Computed values

crystal & symmetry & functional & remark & ΔE$_f$ [eV per atom] \\
\hline
Pb$_3$GeSn$_2$ & P3m1, no. 156 & HSE06 & doubtful: it includes the strain energy of another functional's geometry & 0.22 \\
ZrTiWTe$_6$ & P-31c, no. 163 & HSE06 & doubtful: it includes the strain energy of another functional's geometry & -0.54 \\